HSE06 gives N4TiW3 (P-6m2, #187) (remark: doubtful: it includes the strain energy of another functional's geometry) a formation energy of -0.6 eV/atom. TPSS predicts that Mg2Si2Y (I4/mmm, #139) (remark: doubtful: it includes the strain energy of another functional's geometry) has a formation energy of -0.4 eV/atom. PBEsol+D3(BJ) predicts that PCl3 (P63) has a bulk modulus of 9 GPa. r2SCAN gives KAg2VO4 (I-42m) (at 2.5 GPa) a lowest optical phonon at the zone centre (negative if imaginary) of 19.74 cm⁻¹, a mean electronic relative permittivity of 4.686 and a long-wavelength refractive index (mean over directions) of 2.165. r2SCAN predicts that Sr2GaO4 (I4/mmm) has a lowest optical phonon at the zone centre (negative if imaginary) of 112.8 cm⁻¹. LDA predicts that CaN4SrTi2 (P4mm, #99) (remark: doubtful: it includes the strain energy of another functional's geometry) has a formation energy of -1.8 eV/atom. GFN1-xTB (tight binding) gives BeCu2Br4 (I-42m) a hole mass (harmonic mean over directions) of 2.762 m_e, a shear modulus (Hill average) of 10.23 GPa, a Young's modulus (Hill average) of 27.08 GPa, an elastic constant C11 of 31.82 GPa and an elastic constant C12 of 18.24 GPa. PET-OMat-S (machine-learned potential) predicts that Al2Ru3Ta (Cmmm, #65) has a formation energy of -0.7 eV/atom. rev-vdW-DF2 predicts that AgW4 (I4/mmm, #139) has a volume of 16 Å³/atom. PBEsol predicts that NTaZr (P4/nmm, #129) has a formation energy of -0.9 eV/atom. PET-OMat-S (machine-learned potential) gives CoPt3 (Pm-3m, #221) (+3% biaxial strain in (001), no Poisson relaxation) a lowest optical phonon at the zone centre (negative if imaginary) of 86.24 cm⁻¹. r2SCAN gives CdO8Sn3Zn (Cm, #8) a volume of 13 Å³/atom.